amorphous multicomponent oxide with In, Ga and Zn cations in a mole ratio of 1:4:1, Ga atom (bonded to 4 O; 3.45 Å from the defect) at an O vacancy (charge +2; the missing O was bonded to 2 Ga and 1 Zn; nearest metals Ga at 2.3 Å, Zn at 2.4 Å, Ga at 2.6 Å, Ga at 3.5 Å and Ga at 3.6 Å); HSE06 on r²SCAN geometries (remark: such values missed their lab check; a learned potential made the glass); quadrupole coupling C_Q of ⁷¹Ga: -21.0 MHz
reaction Cu(hfac)(vtms)(g) + 1/2 CH3CH(CH3)OH(g) → Cu(s) + Hhfac(g) + vtms(g) + 1/2 CH3C(CH3)O(g), Hhfac: hexafluoroacetylacetone (enol), hfac: hexafluoroacetylacetonate, vtms: vinyltrimethylsilane, SiC5H12; RPBE//rev-vdW-DF2 (remark: this method missed its lab check, putting depositions too far uphill); electronic reaction energy: 0.18 eV; reaction free energy with each gas at 1 bar (200 °C): -0.80 eV; reaction free energy with each gas at 1 bar (300 °C): -0.99 eV; reaction free energy with each gas at 1 bar (400 °C): -1.17 eV